Simulation summary

Q: What does HSE06 give for F replacing N (F(N)) in anosovite-type tantalum(V) nitride (8f Wyckoff site, 3 Ta neighbours, mean distance 2.01 Å)?
A: The minimum F–Ta interatomic distance in charge state +2 is 2.16 Å and the F dopant offset from the lattice site at q = +2 is 0.06 Å.

Task: estimate the DD-RSH-CAM result for F replacing O (F(O)) in B-tantala (8f Wyckoff site, 2 Ta neighbours, mean distance 1.92 Å).
Answer: minimum F–Ta interatomic distance in charge state +1 2.00 Å, F dopant offset from the lattice site at q = +1 0.06 Å, minimum F–Ta interatomic distance in charge state 0 2.05 Å and F dopant offset from the lattice site at q = 0 0.10 Å